Crystal  Symmetry  Case  Functional  Theoretical direct band gap [eV]
MgZn5O6  P3m1  +2% (0001) biaxial strain, out-of-plane dimension fixed  DFT-PBEsol  0.742
ordered KTa0.5Nb0.5O3  Pm  -  HSE03  3.395